LaMnSiB$_{3}$(112) surface [I4/mmm, #139]
functional: DFT (r2SCAN)
surface energy: 1.64 J/m²

Ta$_{3}$Ni$_{2}$Ga [P2/m, #10]
functional: DFT (r2SCAN)
remark: the magnetic order is undecided
net magnetic moment: 0.03 μB per atom

rock-salt cobalt(II) oxide
functional: DFT (r2SCAN)
shear modulus: 69 GPa
Young's modulus: 185 GPa
measured: shear modulus = 72 GPa (polycrystal, 298 K), Young's modulus = 170 GPa

Li$_{3}$SrCuTe$_{3}$(0001) surface [R3m, #160]
functional: r2SCAN+rVV10
surface energy: 0.32 J/m²

IrTaO$_{5}$ [P2$_{1}$/c, #14]
functional: r2SCAN+rVV10
density: 9.58 g/cm³
energy above competing phases: 72 meV/atom
cohesive energy: 6.23 eV/atom
states at Fermi level: 0.33 per eV per atom

MnRuCu$_{3}$As [Pm, #6]
functional: DFT (r2SCAN)
formation energy: -0.14 eV per atom

Cs$_{3}$Eu$_{2}$F$_{9}$(11-20) surface [P-3m1, #164]
functional: r2SCAN+rVV10
remark: perhaps lowered by a distortion
surface energy: 0.27 J/m²

Sc$_{2}$MgGeP$_{4}$ [P2/m, #10]
functional: r2SCAN+rVV10
volume: 20.0 Å³ per atom

Li5Ba4B30 [P4/m]
functional: DFT (r2SCAN)
volume: 10.1 Å³ per atom

CuTiSbS$_{4}$ [Imma, #74]
functional: r2SCAN+rVV10
net magnetic moment: 0.00 μB per atom

H$_{6}$B$_{8}$O$_{15}$ [Aem2, #39]
functional: r2SCAN+rVV10
net magnetic moment: 0.00 μB per atom

Co$_{3}$Pd [P6$_{3}$/mmc, #194]
functional: DFT (r2SCAN)
density: 9.89 g/cm³
energy above competing phases: 24 meV/atom
cohesive energy: 4.56 eV/atom
states at Fermi level: 0.44 per eV per atom

CaSc$_{2}$SiSe$_{6}$ [P-1, #2]
functional: r2SCAN+rVV10
volume: 26.2 Å³ per atom

Cu$_{2}$FeSc$_{3}$O$_{7}$ [R3m, #160]
functional: r2SCAN+U
density: 4.47 g/cm³
energy above competing phases: 19 meV/atom

Pd$_{3}$AgGe [P2$_{1}$/c, #14]
functional: DFT (r2SCAN)
net magnetic moment: 0.00 μB per atom

BaFeP2Zn [P4/nmm], j: 1.0, double counting: fixed, kelvin: 600
functional: PBEsol+DMFT at 600 K with J = 1 eV and a fixed double counting, paramagnetic
paramagnet's gap by DMFT: 0.0 eV
mass enhancement by DMFT: 2.10
electronic heat capacity coefficient γ by DMFT, per formula unit: 10.7 mJ/(mol K²)
paramagnet's largest lasting local moment along one axis by DMFT: 0.90 μB
largest instantaneous local moment along one axis by DMFT: 2.10 μB

Cu$_{22}$BeAl$_{4}$ [F-43m, #216]
functional: DFT (r2SCAN)
density: 7.90 g/cm³
energy above competing phases: 56 meV/atom
cohesive energy: 3.92 eV/atom
states at Fermi level: 0.31 per eV per atom

YCoSi$_{2}$(013) surface [P2$_{1}$/m, #11]
functional: DFT (r2SCAN)
work function: 3.95 eV

Hf$_{3}$P$_{4}$ [R-3m, #166]
functional: r2SCAN+rVV10
formation energy: -1.12 eV per atom

HfGe$_{3}$ [Imma, #74]
functional: DFT (r2SCAN)
density: 8.66 g/cm³
energy above competing phases: 47 meV/atom
cohesive energy: 4.81 eV/atom
states at Fermi level: 0.20 per eV per atom

MgVO$_{2}$ [R-3m, #166], transition: Néel
functional: r2SCAN fit to orders
Curie-Weiss temperature by the fit to orders: -2142 K

VSbP [C2/m, #12]
functional: r2SCAN+rVV10
formation energy: -0.19 eV per atom

Zr$_{2}$TaTc$_{2}$C$_{3}$ [I4/mmm, #139]
functional: the RPA on the bulk modulus (on r2SCAN's orbitals)
bulk modulus by the RPA: 269 GPa

MgCd$_{2}$FeSn$_{2}$O$_{8}$ [P222$_{1}$, #17]
functional: r2SCAN+U
calculated least direct gap: 0.27 eV